DFT results

When V_P near the interface of pseudomorphic In0.5Ga0.5P on GaAs(001) (z = 0.7 Å into In0.5Ga0.5P, with z = 0 at interface 1, site surrounded by 3 Ga and 1 In nearest neighbours) is calculated with HSE06 (remark: one site in one model; one charge is only metastable; includes a wider rearrangement of the stack; not converged with the cell's size; this method missed its lab check), the thermodynamic charge-state transition energy (-2/-3) from the valence band top of In0.5Ga0.5P is 1.61 eV and the depth of the (-2/-3) level below the In0.5Ga0.5P conduction band minimum is 0.15 eV.